Computed values

rhombohedral CaBi2O4 in R-3m, rhombohedral was studied in r²SCAN+rVV10, where its dE_g/dP equals -83.2 meV/GPa, its calculated ∂Eg/∂(ln V) equals 3.40 eV, its calculated slope of the minimum direct gap vs. ln(V/V0) equals 4.14 eV and its bulk modulus −V(∂P/∂V) equals 40.9 GPa.

ZrNiPd in C2/m was studied in r2SCAN, where its mean atoms-in-molecules (AIM) basin volume for Zr equals 13.1 Å³, its mean atoms-in-molecules (AIM) basin volume for Ni equals 14.8 Å³ and its mean atoms-in-molecules (AIM) basin volume for Pd equals 19.3 Å³.